Simulation summary

When Cr substituting for Zn in ZnHfF6 (Fm-3m) (1 in 4) is calculated with PBE, the net μ_spin per cell is 4 Bohr magnetons and the largest local magnetic moment (spin contribution) is 3.495 Bohr magnetons.
When the (100) surface plane of In₃P₂As (#119) (8.4 Å thick film) is calculated with PBEsol, the average nearest-neighbour interatomic distance is 2.539 Å, the film thickness measured between the outermost atomic centers is 6.899 Å and the separation of the closest pair of atoms is 2.510 Å.
When the (110) surface plane of antifluorite Li₂S (6.1 Å thick film) is calculated with PBE, the surface energy per unit area is 0.5 J m-2.
When In2O3 (C2/m) is calculated with PBEsol, the enthalpy of formation is -1.6 eV atom⁻¹. Experiment gives In2O3 (Ia-3) a formation enthalpy of -923 kJ/mol, or -1.913 eV/atom.
We ran HSE06@PBE on the (11-20) surface plane of thallium bismuth telluride (TlBiTe₂) (#166) (9.0 Å thick film) and found that its calculated E_gap is 1.0 eV.
We ran rev-vdW-DF2 on HfTiN2Cl2 (Pmm2) (remark: doubtful: it includes the strain energy of another functional's geometry) and found that its enthalpy of formation is -1.9 eV atom⁻¹.
We ran PBE on CsRbSnBr₄Cl₂ (#119) and found that its calculated E_gap is 1.6 eV.
When a N-for-P substitution (N_P) in In₃Ga₃P₂As₄ (#3) (site fraction 1/4) is calculated with PBE, the lattice constant a is 5.800 Å, the unit-cell edge length b is 5.856 Å, the lattice parameter c is 9.131 Å, the average nearest-neighbor distance at the 4-coordinate dopant site is 2.185 Å and the relative variation of the volume per atom is -4.148 %.
We ran PBE on the (11-20) surface plane of hcp Re (#194) (9.7 Å thick film) and found that its surface energy per unit area is 3.1 J m-2.
We ran PBEsol on the (11-20) surface plane of ordered ZnS₀.₅Se₀.₅ (#160) (5.8 Å thick film) and found that its electron affinity is 3.7 eV.
When the (110) surface plane of lithium cobalt oxide (LiCoO₂) (#123) (8.3 Å thick film) is calculated with WC (remark: doubtful: it includes the strain energy of another functional's geometry), the surface energy per unit area is 0.4 J m-2.
When ordered Cs₀.₂₅Rb₀.₇₅F (#221) is calculated with r2SCAN, the enthalpy of formation is -2.9 eV atom⁻¹.